We ran ωB97M-V without VV10//ωB97X-D3(BJ) on gaseous SnMe3Br (name: bromotrimethyltin) (remark: not checked against measurements) and found that its rotationally averaged electronic polarisability in the static limit is 15.0 Å^3. When gaseous CoHCl2 (name: dichlorohydridocobalt) is calculated with ωB97M-V without VV10//ωB97X-D3(BJ) (remark: not checked against measurements), the rotationally averaged electronic polarisability in the static limit is 8.96 Å^3. When gaseous B(NH2)2 (name: diamidoboron) is calculated with ωB97M-V without VV10//ωB97X-D3(BJ) (remark: not checked against measurements), the rotationally averaged electronic polarisability in the static limit is 5.93 Å^3. When gaseous GeH2(PMe3) (name: dihydrido(trimethylphosphine)germanium) is calculated with ωB97M-V without VV10//ωB97X-D3(BJ) (remark: not checked against measurements), the rotationally averaged electronic polarisability in the static limit is 16.1 Å^3. When gaseous AlH(OtBu) (name: (tert-butoxo)hydridoaluminium) is calculated with ωB97M-V without VV10//ωB97X-D3(BJ) (remark: not checked against measurements), the rotationally averaged electronic polarisability in the static limit is 13.9 Å^3. We ran ωB97M-V without VV10//ωB97X-D3(BJ) on gaseous WF3 (name: tungsten trifluoride) (remark: not checked against measurements; a ground state's spin is unsure) and found that its rotationally averaged electronic polarisability in the static limit is 5.88 Å^3. When gaseous NBr (name: nitrogen monobromide) is calculated with ωB97M-V without VV10//ωB97X-D3(BJ) (remark: not checked against measurements), the rotationally averaged electronic polarisability in the static limit is 4.43 Å^3. When gaseous Ni(CO)2(NH3) (name: amminedicarbonylnickel) is calculated with ωB97M-V without VV10//ωB97X-D3(BJ) (remark: not checked against measurements), the rotationally averaged electronic polarisability in the static limit is 10.6 Å^3. When gaseous InCl2(NH3) (name: amminedichloroindium) is calculated with ωB97M-V without VV10//ωB97X-D3(BJ) (remark: not checked against measurements), the rotationally averaged electronic polarisability in the static limit is 12.5 Å^3. We ran ωB97M-V without VV10//ωB97X-D3(BJ) on gaseous SnMe(OMe)2 (name: dimethoxo(methyl)tin) (remark: not checked against measurements) and found that its rotationally averaged electronic polarisability in the static limit is 13.9 Å^3. When gaseous TaHF2 (name: difluorohydridotantalum) is calculated with ωB97M-V without VV10//ωB97X-D3(BJ) (remark: not checked against measurements; a ground state's spin is unsure), the rotationally averaged electronic polarisability in the static limit is 6.95 Å^3. We ran ωB97M-V without VV10//ωB97X-D3(BJ) on gaseous SnH3(SiH3) (name: trihydrido(silyl)tin) (remark: not checked against measurements) and found that its rotationally averaged electronic polarisability in the static limit is 11.2 Å^3. We ran ωB97M-V without VV10//ωB97X-D3(BJ) on gaseous Mo(NtBu)2(OH)2 (name: bis(tert-butylimido)dihydroxomolybdenum) (remark: not checked against measurements) and found that its rotationally averaged electronic polarisability in the static limit is 25.5 Å^3. When gaseous PtF4 (name: platinum tetrafluoride) is calculated with ωB97M-V without VV10//ωB97X-D3(BJ) (remark: not checked against measurements), the rotationally averaged electronic polarisability in the static limit is 6.58 Å^3. When gaseous GeClBr (name: bromochlorogermylene) is calculated with ωB97M-V without VV10//ωB97X-D3(BJ) (remark: not checked against measurements), the rotationally averaged electronic polarisability in the static limit is 10.3 Å^3. When gaseous PtBr3 (name: platinum tribromide) is calculated with ωB97M-V without VV10//ωB97X-D3(BJ) (remark: not checked against measurements), the rotationally averaged electronic polarisability in the static limit is 18.2 Å^3.